Computed values

Formula, Case, Theory, Remark, Segregation energy from substitutional solution in bulk copper (negative when the solute is bound) [eV]
sigma-5 (210)[001] symmetric tilt grain boundary in fcc Cu with Bi impurity, "substituting on the most open Cu site, one solute atom per 0.86 nm²", DFT (r2SCAN), this method missed its lab check, -1.33